DFT results

[r²SCAN] ScPt2Ga [P63/mmc]: shear modulus = 46.5 GPa, elastic modulus = 128 GPa, Poisson's coefficient ν = 0.37, crystal density = 12.3 g/cm3, incompressibility K = 164 GPa, elastic anisotropy index Aᵁ = 0.23
[r2SCAN+rVV10] InSr3P3 [Pnma, No. 62]: elastic constant C11 = 67.3 GPa, elastic constant C12 = 32.1 GPa, elastic constant C13 = 28.0 GPa, elastic constant C22 = 103 GPa, elastic constant C23 = 29.3 GPa, elastic constant C33 = 69.8 GPa
[r²SCAN] Ca10AlTi8NbSi10O50 [P-1]: non-SOC r2SCAN band gap = 3.38 eV
[r2SCAN+rVV10] C30H22Br8Cd2N4O12 [P-1, No. 2]: convex hull distance ΔE_hull = 291 meV per atom, cohesive energy per atom = 4.83 eV per atom, crystal density = 2.63 g/cm3
[HSE] InZnON [Pmc2_1, No. 26]: theoretical electronic band gap = 1.3 eV
[r²SCAN] Ni5Al2Ge [I4/mmm]: imaginary part of the interband dielectric function at 3 eV = 8.2, imaginary part of the interband dielectric function at 5 eV = 12
[r2SCAN+rVV10] NpTl2NaCl8 [P2/m, No. 10]: electronic density of states N(E_F) with SO coupling = 0.20 per eV per atom
[r²SCAN] Pt4Pd2Ca2P [I4/mmm, No. 139]: ⟨q_Bader⟩(Ca) = 1.41 e, ⟨q_Bader⟩(Pd) = -0.28 e, ⟨q_Bader⟩(Pt) = -0.64 e, ⟨q_Bader⟩(P) = 0.30 e